Simulation summary

At the GGA-PBEsol level, Ga$_{Si}$ in HfSiC$_2$ [R3m] (1 in 7) (remark: doubtful: the k-points may have missed a band edge, or a crossing of bands) shows a calculated widest gap near the Fermi level of 1.289 eV and a calculated gap between filled and empty levels of 0.000 eV.
According to AM05, Ge7Si5 [R3] has a calculated widest gap near the Fermi level of 0.275 eV and a calculated gap between filled and empty levels of 0.275 eV.